Computed values

compound, system, theory, remark, ΔE_diss(0 K) [eV]
the gas-phase dissociation YEt2(OH)⁻ (rearranged) → YEt(OH) + C2H5⁻, -, ωB97M-V//ωB97X-D3(BJ), not checked against measurements, 3.32
gas-phase dissociation Co(CO)2(NO)(py)⁺ → Co(CO)2(NO) + pyridine⁺, py: pyridine, ωB97M-V//ωB97X-D3(BJ), not checked against measurements; spin-contaminated, 3.81
gas-phase dissociation CoFCl(tmeda)⁻ (in loosely held pieces) → CoCl(tmeda) + F⁻, tmeda: tetramethylethylenediamine, ωB97M-V//ωB97X-D3(BJ), not checked against measurements, 2.12
gas-phase dissociation FeCpEt(CO)2⁺ → FeCp(CO)2⁺ + C2H5, -, ωB97M-V//ωB97X-D3(BJ), not checked against measurements, 1.33
gas-phase dissociation BMe2(dmp)⁺ → BMe2 + dmp⁺ (rearranged), dmp: 3-dimethylaminopropyl, ωB97M-V//ωB97X-D3(BJ), not checked against measurements, 2.10
gas-phase dissociation SeH(OSiMe3)⁻ → SeH + OSiMe3⁻, -, ωB97M-V//ωB97X-D3(BJ), not checked against measurements, 0.71
gas-phase dissociation NbCl4(NHtBu)⁻ → NbCl3(NHtBu) + Cl⁻, -, ωB97M-V//ωB97X-D3(BJ), not checked against measurements, 2.22
gas-phase dissociation Sc(NH2)(NEtMe)2⁻ → Sc(NH2)(NEtMe) + NEtMe⁻, -, ωB97M-V//ωB97X-D3(BJ), not checked against measurements, 3.26
the gas-phase dissociation SePh2⁺ → SePh⁺ + Ph, -, ωB97M-V//ωB97X-D3(BJ), not checked against measurements, 3.73
gas-phase dissociation Hf(allyl)(NMe2)3⁻ → Hf(allyl)(NMe2)2 + NMe2⁻, -, ωB97M-V//ωB97X-D3(BJ), not checked against measurements, 3.23
gas-phase dissociation Te(NH2)(NHtBu)⁺ → Te(NHtBu)⁺ + NH2, -, ωB97M-V//ωB97X-D3(BJ), not checked against measurements; a ground state's spin is unsure; spin-contaminated; the ion is at best metastable, 2.51
the gas-phase dissociation PtCl2(PMe3)⁺ → PtCl2⁺ + PMe3, -, ωB97M-V//ωB97X-D3(BJ), not checked against measurements, 5.46